At the DFT (r2SCAN) level, BaYAu2 (space group No. 123) shows an Au–Au nearest-neighbor distance of 3.04 Å, an Y–Au nearest-neighbor distance of 3.05 Å and a Ba–Au nearest-neighbor distance of 3.53 Å.